SnP2O6F2 (space group No. 147) was studied in HSEsol, where its mean electron effective mass equals 0.73 m_e.

Within r2SCAN, a (0001)-oriented slab of Co3Zn2Ge2 (film thickness ~13 Å, plane indexed on the ordered lattice, Ag replacing the outermost Zn atoms) is found to have a work function of 3.87 eV.

Within PET-OMat-S (machine-learned potential), PdNi4 (space group C2/m) is found to have a lowest optical phonon at the zone centre (negative if imaginary) of 134.2 cm⁻¹.

Within r2SCAN+D3(BJ), As7P5Te12 (space group No. 8) is found to have a volume of 25.9 Å³/atom.